r2SCAN meta-GGA run on potassium diiodoaurate (space group I4/mcm) finished: calculated least direct gap = 3.38 eV